Computed values

Sc2MoO6 in P42/mnm
functional: PBEsol
remark: without LO-TO splitting
highest Γ-point phonon frequency: 816 1/cm